Relaxed structures from a DFT study of SiH3N(CH3)2 adsorbed on Si-terminated tetragonal MoSi2(112) precovered with 4.0 N(CH3)2 per nm²

They can include metastable forms and reference structures, such as a clean host or a free molecule. Learned potentials proposed many of the starting structures, and made any amorphous part.

A slab (C12H39Mo24N6Si61), relaxed in rev-vdW-DF2 with the first 48 atoms held:
142
Lattice="12.8556 0 0 -3.222 9.6417 0 0 0 27.5" pbc="T T F"
Si 3.178 3.18 6
Si 9.606 3.18 6
Si -0.039 6.394 6
Si 6.389 6.394 6
Si 3.172 9.608 6
Si 9.6 9.608 6
Si 5.609 2.397 6.673
Si 12.036 2.397 6.673
Si 2.392 5.611 6.673
Si 8.82 5.611 6.673
Si -0.825 8.825 6.673
Si 5.603 8.825 6.673
Mo 1.581 1.583 7.321
Mo 8.009 1.583 7.321
Mo 4.793 4.797 7.321
Mo 11.22 4.797 7.321
Mo 1.576 8.011 7.321
Mo 8.004 8.011 7.321
Si 3.982 0.769 7.968
Si 10.41 0.769 7.968
Si 0.765 3.983 7.968
Si 7.193 3.983 7.968
Si 3.977 7.197 7.968
Si 10.404 7.197 7.968
Si 3.196 3.199 8.641
Si 9.624 3.199 8.641
Si -0.02 6.413 8.641
Si 6.407 6.413 8.641
Si 3.191 9.627 8.641
Si 9.619 9.627 8.641
Mo 5.597 2.385 9.289
Mo 12.024 2.385 9.289
Mo 2.38 5.599 9.289
Mo 8.808 5.599 9.289
Mo -0.836 8.813 9.289
Mo 5.591 8.813 9.289
Si 1.57 1.571 9.937
Si 7.997 1.571 9.937
Si 4.781 4.785 9.937
Si 11.209 4.785 9.937
Si 1.564 7.999 9.937
Si 7.992 7.999 9.937
Si 4 0.787 10.609
Si 10.428 0.787 10.609
Si 0.784 4.001 10.609
Si 7.212 4.001 10.609
Si 3.995 7.215 10.609
Si 10.423 7.215 10.609
Mo 9.615 3.2 11.245
Mo 3.19 9.632 11.249
Mo 9.616 9.626 11.242
Mo 3.195 3.199 11.257
Mo -0.02 6.416 11.258
Mo 6.411 6.405 11.26
Si 5.615 2.406 11.843
Si 12.046 2.406 11.863
Si 2.398 5.611 11.875
Si 8.833 5.613 11.867
Si -0.819 8.829 11.864
Si 5.617 8.82 11.877
Si 8.013 1.592 12.705
Si 4.777 4.816 12.75
Si 1.563 1.575 12.767
Si 11.194 4.786 12.785
Si 1.565 8.014 12.751
Si 7.989 8.011 12.761
Mo 4.015 0.801 13.15
Mo 10.441 0.807 13.129
Mo 0.778 4.005 13.131
Mo 3.999 7.227 13.126
Mo 10.434 7.235 13.139
Mo 7.23 4.015 13.161
Si 3.105 3.223 13.85
Si 9.576 3.174 13.834
Si -0.089 6.395 13.84
Si 3.151 9.61 13.819
Si 9.542 9.614 13.82
Si 6.348 6.424 13.856
Si 5.541 2.536 14.283
Si -0.841 2.528 14.489
Si 8.795 5.787 14.479
Si 2.255 5.867 14.487
Si -0.917 9.031 14.482
Si 5.494 9.11 14.484
N -0.82 2.472 16.227
H 4.295 4.992 16.182
N 8.882 5.578 16.212
N 2.375 5.857 16.236
N 5.467 9.005 16.238
N -0.932 9.144 16.223
H 4.18 0.423 16.299
H 0.919 3.647 16.346
H -1.939 6.125 16.279
H 7.496 8.427 16.313
H 10.258 1.349 16.419
H 6.915 4.854 16.45
H 10.012 8.286 16.479
H 0.549 6.855 16.579
H 3.728 7.862 16.744
H 3.49 9.629 16.652
C 10.192 5.527 16.849
H 8.182 3.706 16.949
H 10.573 4.489 16.89
C 7.903 4.781 16.928
C 3.481 5.19 16.898
H 6.362 7.185 16.904
C 6.558 8.277 16.87
C 4.202 8.841 16.944
C 3.319 0.22 16.953
C 11.057 1.777 17.04
C 0.237 3.087 17.003
C 1.381 6.403 17.142
C -2.07 8.808 17.06
H 2.939 1.191 17.333
H 3.167 4.219 17.338
H 0.705 0.079 17.497
H 5.858 2.257 17.468
H 11.526 0.956 17.617
H 0.826 2.328 17.557
H 3.889 5.813 17.716
H 10.596 2.47 17.772
H -0.185 3.783 17.754
H 0.967 5.628 17.814
H 1.823 7.191 17.782
H 0.443 9.271 17.822
H 10.136 5.918 17.881
H -1.762 8.156 17.899
H 6.707 8.629 17.908
H 7.818 5.134 17.973
H 4.372 8.933 18.03
H 8.191 1.59 18.411
C 5.622 2.536 18.519
H 5.869 3.608 18.636
H 4.539 2.423 18.664
C 7.795 1.885 19.403
N 6.351 1.737 19.486
H 8.087 2.938 19.577
H 2.316 8.766 19.636
H 8.29 1.268 20.166
Si 5.608 0.446 20.353
H 4.203 0.851 20.654
H 6.396 0.217 21.6

A slab (C12H39Mo24N6Si61), relaxed in rev-vdW-DF2 with the first 48 atoms held:
142
Lattice="12.8556 0 0 -3.222 9.6417 0 0 0 27.5" pbc="T T F"
Si 3.178 3.18 6
Si 9.606 3.18 6
Si -0.039 6.394 6
Si 6.389 6.394 6
Si 3.172 9.608 6
Si 9.6 9.608 6
Si 5.609 2.397 6.673
Si 12.036 2.397 6.673
Si 2.392 5.611 6.673
Si 8.82 5.611 6.673
Si -0.825 8.825 6.673
Si 5.603 8.825 6.673
Mo 1.581 1.583 7.321
Mo 8.009 1.583 7.321
Mo 4.793 4.797 7.321
Mo 11.22 4.797 7.321
Mo 1.576 8.011 7.321
Mo 8.004 8.011 7.321
Si 3.982 0.769 7.968
Si 10.41 0.769 7.968
Si 0.765 3.983 7.968
Si 7.193 3.983 7.968
Si 3.977 7.197 7.968
Si 10.404 7.197 7.968
Si 3.196 3.199 8.641
Si 9.624 3.199 8.641
Si -0.02 6.413 8.641
Si 6.407 6.413 8.641
Si 3.191 9.627 8.641
Si 9.619 9.627 8.641
Mo 5.597 2.385 9.289
Mo 12.024 2.385 9.289
Mo 2.38 5.599 9.289
Mo 8.808 5.599 9.289
Mo -0.836 8.813 9.289
Mo 5.591 8.813 9.289
Si 1.57 1.571 9.937
Si 7.997 1.571 9.937
Si 4.781 4.785 9.937
Si 11.209 4.785 9.937
Si 1.564 7.999 9.937
Si 7.992 7.999 9.937
Si 4 0.787 10.609
Si 10.428 0.787 10.609
Si 0.784 4.001 10.609
Si 7.212 4.001 10.609
Si 3.995 7.215 10.609
Si 10.423 7.215 10.609
Mo 3.193 9.62 11.233
Mo 9.622 9.63 11.245
Mo 3.197 3.202 11.257
Mo 9.618 3.204 11.261
Mo -0.016 6.412 11.26
Mo 6.408 6.406 11.263
Si 2.395 5.614 11.835
Si 5.618 2.402 11.894
Si 12.036 2.399 11.877
Si 8.812 5.617 11.874
Si -0.816 8.84 11.861
Si 5.605 8.832 11.866
Si 1.59 1.582 12.747
Si 4.808 4.788 12.723
Si 11.225 4.793 12.745
Si 1.569 8.008 12.74
Si 8.018 1.571 12.757
Si 8.003 7.989 12.768
Mo 4.016 0.794 13.117
Mo 10.433 0.784 13.114
Mo 0.779 3.997 13.14
Mo -2.41 7.234 13.117
Mo 4.003 7.212 13.136
Mo 7.22 3.999 13.186
Si 3.201 3.142 13.843
Si 9.64 3.14 13.844
Si -0.036 6.377 13.843
Si 3.203 9.546 13.78
Si 9.605 9.587 13.803
Si 6.397 6.339 13.861
Si 2.474 5.55 14.334
Si -0.661 2.292 14.528
Si 9.054 5.557 14.457
Si 5.811 8.721 14.477
Si -0.717 8.833 14.472
Si 5.887 2.204 14.578
H 4.982 5.111 16.012
H 9.697 7.825 16.053
H 1.918 9.51 16.098
H 9.859 1.272 16.165
H 3.476 1.357 16.216
N 9.078 5.824 16.19
N 5.778 8.982 16.21
N -0.746 9.119 16.208
H 1.72 1.478 16.301
N 5.829 1.84 16.325
N 12.084 2.223 16.301
N 2.378 5.598 16.345
H 1.469 7.495 16.316
H 3.244 7.523 16.268
H 8.109 1.272 16.414
H 11.263 4.171 16.409
H 12.747 0.238 16.53
H 1.12 3.894 16.54
H 8.002 7.633 16.535
C 2.583 0.876 16.632
H 0.284 5.465 16.567
C 9.014 7.205 16.646
C 9.039 0.732 16.658
H 8.432 3.911 16.726
C 2.377 7.031 16.724
H 5.632 6.995 16.85
C 5.621 0.504 16.851
H 3.489 3.309 16.939
Si 3.87 4.734 16.917
C 1.18 4.928 16.905
H -1.081 7.16 16.895
C 11.434 3.287 17.042
H 6.298 3.758 17.011
C 12.304 1.048 17.123
C 8.484 4.923 17.145
H 6.575 0.04 17.162
C 5.625 8.01 17.27
C -0.885 8.167 17.293
C 6.169 2.744 17.398
H 10.45 2.96 17.428
H 7.462 5.247 17.427
H 11.37 0.671 17.576
H 4.964 0.535 17.74
H 9.192 0.768 17.749
H 2.636 0.929 17.732
H 9.303 7.262 17.71
H 2.398 7.139 17.821
H 4.689 8.145 17.847
H 7.111 2.46 17.909
H -0.822 3.589 17.924
H 0.03 8.125 17.918
H 0.144 1.28 17.955
H 1.219 4.947 18.009
H 6.459 8.075 17.996
H -1.721 8.432 17.965
H 9.082 4.889 18.078
H 5.381 2.74 18.179
H 4.098 5.238 18.31

A slab (C12H39Mo24N6Si61), relaxed in rev-vdW-DF2 with the first 48 atoms held:
142
Lattice="12.8556 0 0 -3.222 9.6417 0 0 0 27.5" pbc="T T F"
Si 3.178 3.18 6
Si 9.606 3.18 6
Si -0.039 6.394 6
Si 6.389 6.394 6
Si 3.172 9.608 6
Si 9.6 9.608 6
Si 5.609 2.397 6.673
Si 12.036 2.397 6.673
Si 2.392 5.611 6.673
Si 8.82 5.611 6.673
Si -0.825 8.825 6.673
Si 5.603 8.825 6.673
Mo 1.581 1.583 7.321
Mo 8.009 1.583 7.321
Mo 4.793 4.797 7.321
Mo 11.22 4.797 7.321
Mo 1.576 8.011 7.321
Mo 8.004 8.011 7.321
Si 3.982 0.769 7.968
Si 10.41 0.769 7.968
Si 0.765 3.983 7.968
Si 7.193 3.983 7.968
Si 3.977 7.197 7.968
Si 10.404 7.197 7.968
Si 3.196 3.199 8.641
Si 9.624 3.199 8.641
Si -0.02 6.413 8.641
Si 6.407 6.413 8.641
Si 3.191 9.627 8.641
Si 9.619 9.627 8.641
Mo 5.597 2.385 9.289
Mo 12.024 2.385 9.289
Mo 2.38 5.599 9.289
Mo 8.808 5.599 9.289
Mo -0.836 8.813 9.289
Mo 5.591 8.813 9.289
Si 1.57 1.571 9.937
Si 7.997 1.571 9.937
Si 4.781 4.785 9.937
Si 11.209 4.785 9.937
Si 1.564 7.999 9.937
Si 7.992 7.999 9.937
Si 4 0.787 10.609
Si 10.428 0.787 10.609
Si 0.784 4.001 10.609
Si 7.212 4.001 10.609
Si 3.995 7.215 10.609
Si 10.423 7.215 10.609
Mo 9.621 3.198 11.242
Mo 6.398 6.414 11.244
Mo 3.196 3.204 11.252
Mo -0.021 6.412 11.256
Mo 3.194 9.619 11.259
Mo 9.62 9.63 11.259
Si 2.398 5.62 11.842
Si 5.623 2.391 11.877
Si 12.042 2.4 11.865
Si 8.829 5.619 11.862
Si -0.819 8.827 11.873
Si 5.616 8.828 11.867
Si 4.797 4.805 12.702
Si 1.572 1.587 12.756
Si 7.993 1.582 12.765
Si 11.202 4.79 12.764
Si 1.56 8.029 12.75
Si 7.978 8 12.784
Mo 4.006 0.798 13.128
Mo 10.439 0.807 13.139
Mo 7.224 4.021 13.13
Mo 10.417 7.218 13.127
Mo 0.798 4.016 13.152
Mo 4.014 7.229 13.16
Si 3.16 3.184 13.823
Si 9.546 3.19 13.818
Si -0.11 6.437 13.847
Si 6.357 6.388 13.832
Si 9.552 9.608 13.841
Si 3.133 9.634 13.857
Si 2.332 5.745 14.28
Si 11.934 2.615 14.483
Si 5.506 2.672 14.484
Si 8.788 5.758 14.486
Si 5.583 8.995 14.482
Si -0.953 9.059 14.483
N 5.51 2.55 16.236
N 11.907 2.734 16.224
N 8.807 5.73 16.224
H 1.046 8.086 16.207
N 5.672 8.793 16.212
N -0.835 9.038 16.234
H 7.583 2.156 16.275
H 0.961 3.608 16.315
H 10.548 6.901 16.321
H 7.687 9.412 16.286
H 7.014 4.637 16.442
H 9.978 1.914 16.469
H 3.716 8.042 16.47
H 0.638 0.527 16.558
H 3.437 2.807 16.553
H 6.57 0.823 16.891
C 6.674 1.927 16.851
H 7.39 7.784 16.939
C 4.705 7.998 16.948
C 0.214 8.289 16.9
C 6.975 8.806 16.864
H 4.046 1.18 16.952
C 4.292 2.257 16.975
C 10.747 2.445 17.048
C 0.089 3.432 16.961
C 9.869 6.351 16.989
H 5.003 6.93 17
C 1.43 0.017 17.129
C 7.818 5.071 17.054
H -0.268 4.414 17.334
H -0.156 7.315 17.287
H 10.304 3.378 17.445
H 3.046 5.221 17.376
H 10.457 5.599 17.552
H 8.274 4.262 17.655
H 9.451 7.06 17.731
H 1.924 0.774 17.771
H 0.41 2.838 17.837
H 7.366 5.791 17.765
H -2.271 8.921 17.8
H 0.621 8.853 17.76
H 11.027 1.815 17.913
H 6.808 2.293 17.886
H 6.892 9.223 17.884
H 4.409 2.568 18.029
H 4.616 8.372 17.984
H 1.685 6.005 18.221
C 2.57 5.366 18.366
H 5.183 4.969 18.538
H 2.222 4.372 18.717
N 3.501 5.986 19.29
C 4.705 5.204 19.507
H 1.987 8.046 19.774
H 4.502 4.24 20.02
H 5.427 5.768 20.115
Si 2.969 7.147 20.45
H 4.167 7.908 20.913
H 2.297 6.579 21.67

A slab (C12H39Mo24N6Si61), relaxed in rev-vdW-DF2 with the first 48 atoms held:
142
Lattice="12.8556 0 0 -3.222 9.6417 0 0 0 27.5" pbc="T T F"
Si 3.178 3.18 6
Si 9.606 3.18 6
Si -0.039 6.394 6
Si 6.389 6.394 6
Si 3.172 9.608 6
Si 9.6 9.608 6
Si 5.609 2.397 6.673
Si 12.036 2.397 6.673
Si 2.392 5.611 6.673
Si 8.82 5.611 6.673
Si -0.825 8.825 6.673
Si 5.603 8.825 6.673
Mo 1.581 1.583 7.321
Mo 8.009 1.583 7.321
Mo 4.793 4.797 7.321
Mo 11.22 4.797 7.321
Mo 1.576 8.011 7.321
Mo 8.004 8.011 7.321
Si 3.982 0.769 7.968
Si 10.41 0.769 7.968
Si 0.765 3.983 7.968
Si 7.193 3.983 7.968
Si 3.977 7.197 7.968
Si 10.404 7.197 7.968
Si 3.196 3.199 8.641
Si 9.624 3.199 8.641
Si -0.02 6.413 8.641
Si 6.407 6.413 8.641
Si 3.191 9.627 8.641
Si 9.619 9.627 8.641
Mo 5.597 2.385 9.289
Mo 12.024 2.385 9.289
Mo 2.38 5.599 9.289
Mo 8.808 5.599 9.289
Mo -0.836 8.813 9.289
Mo 5.591 8.813 9.289
Si 1.57 1.571 9.937
Si 7.997 1.571 9.937
Si 4.781 4.785 9.937
Si 11.209 4.785 9.937
Si 1.564 7.999 9.937
Si 7.992 7.999 9.937
Si 4 0.787 10.609
Si 10.428 0.787 10.609
Si 0.784 4.001 10.609
Si 7.212 4.001 10.609
Si 3.995 7.215 10.609
Si 10.423 7.215 10.609
Mo 9.624 3.193 11.248
Mo 6.401 6.412 11.237
Mo 3.192 9.624 11.247
Mo 3.198 3.198 11.253
Mo -0.019 6.413 11.258
Mo 9.615 9.629 11.263
Si 5.616 8.832 11.841
Si 5.62 2.393 11.864
Si 12.036 2.41 11.869
Si 2.39 5.617 11.862
Si 8.834 5.618 11.862
Si -0.822 8.832 11.877
Si 4.785 4.79 12.734
Si 1.575 8.003 12.748
Si 1.588 1.577 12.762
Si 7.989 1.586 12.752
Si 11.21 4.783 12.795
Si 8.003 8.004 12.755
Mo 4.018 0.794 13.135
Mo 0.806 4.014 13.148
Mo 7.223 4.026 13.122
Mo 4.006 7.222 13.145
Mo 10.421 7.215 13.135
Mo 10.441 0.805 13.157
Si 3.188 3.146 13.834
Si 9.577 3.173 13.833
Si -0.045 6.372 13.837
Si 6.368 6.381 13.808
Si 3.131 9.601 13.846
Si 9.632 9.589 13.847
Si 5.615 8.887 14.29
Si -0.688 2.401 14.484
Si 5.639 2.541 14.465
Si 2.539 5.571 14.483
Si 8.788 5.735 14.487
Si -0.653 8.751 14.507
N 5.806 2.35 16.2
N 11.939 2.444 16.224
H 7.873 2.789 16.179
N 2.657 5.514 16.219
N 8.614 5.882 16.215
H -0.654 4.539 16.294
H 3.794 7.281 16.323
N -0.673 8.773 16.264
H 11.425 0.406 16.435
H 1.43 0.924 16.365
H 1.615 3.692 16.433
H 6.764 4.866 16.363
H 10.335 7.079 16.362
H 3.833 1.705 16.509
H 0.583 7.091 16.485
H 7.471 1.129 16.706
C 7.145 2.191 16.747
H 5.072 0.491 16.927
C 11.24 1.377 16.917
H 10.141 1.54 16.923
C 4.831 1.576 16.944
C -1.16 3.737 16.852
H 10.61 3.973 16.872
C 1.792 0.114 17.016
C 2.185 4.412 17.038
C 7.428 5.503 16.963
C 3.464 6.457 16.972
C 9.493 6.741 16.982
C 0.027 7.817 17.098
H 6.862 6.404 17.271
H 8.95 7.638 17.346
H 4.362 5.962 17.393
H 3.038 3.883 17.506
H 5.834 8.792 17.455
H -2.314 9.3 17.507
H 2.411 0.567 17.814
H 7.169 2.514 17.804
H 2.885 6.881 17.816
H -0.671 7.255 17.753
H 0.757 8.327 17.758
H -0.788 3.74 17.893
H 1.531 4.779 17.852
H 7.704 4.951 17.883
H 9.89 6.211 17.871
H 11.584 1.321 17.965
H 4.806 1.905 18
Si 5.473 8.757 18.921
H 4.065 9.24 19.044
H 5.607 7.338 19.367
H 10.088 2.154 19.648
H 11.805 0.15 19.866
H 8.374 1.739 19.926
N 9.669 0.08 19.966
C 9.405 1.486 20.212
H 7.875 8.199 20.243
C 7.76 9.28 20.404
H 9.527 1.718 21.286
H 7.895 9.48 21.483
